Calculated properties

| Formula | Space group | Functional | Heat of formation [eV/atom] |
|---|---|---|---|
| K2TlPO4 | Imm2 | MACE-MPA-0 (machine-learned potential) | -2.09 |